First-principles data

We ran HSE06 on r2SCAN geometries on an O atom (bonded to 1 In, 1 Ga and 2 Zn; 2.54 Å from the defect) at interstitial H (charge -1; as H on metal; nearest metals Zn at 1.7 Å, Zn at 1.7 Å, Zn at 2.6 Å, Zn at 2.7 Å and Zn at 3.0 Å) in non-crystalline In–Ga–Zn oxide with [In]:[Ga]:[Zn] = 2:1:3 (remark: such values missed their lab check; a learned potential made the glass; usually not the lowest form at this charge; includes a lasting rearrangement of the glass) and found that its ¹⁷O quadrupole coupling C_Q (eQV_zz/h) is -2.90 MHz.

We ran r2SCAN on an O atom (bonded to 3 In; 3.46 Å from the defect) at an O vacancy (charge +2; the missing O was bonded to 3 In and 1 Zn; nearest metals In at 2.5 Å, In at 2.6 Å, Zn at 2.7 Å, In at 2.9 Å and In at 3.4 Å) in non-crystalline In–Ga–Zn oxide with [In]:[Ga]:[Zn] = 3:1:1 (remark: such values missed their lab check; a learned potential made the glass) and found that its ¹⁷O quadrupole coupling C_Q (eQV_zz/h) is 6.26 MHz and its quadrupolar asymmetry is 0.26.